Computed values

intermetallic Ba3Zn2Sn2 in C2/m, neutral Zn-site vacancy, 28-atom supercell, elemental reference states; DFT-PBEsol; defect formation energy 0.5 eV
LaZnRhGe2 in I-4m2, neutral Rh vacancy, 25-atom cell, from the pure elements; DFT-PBEsol; defect formation energy 1.3 eV
intermetallic TaW2 in I4/mmm, neutral W-site vacancy, W-rich limit, 27-atom supercell; DFT-HSE06 (remark: doubtful: it includes the strain energy of another functional's geometry); defect formation energy 4.4 eV
In3AlSb4 in Amm2, neutral Sb vacancy (next to 2 Al and 2 In), 32-atom cell, from the pure elements; DFT-r2SCAN; defect formation energy 3.0 eV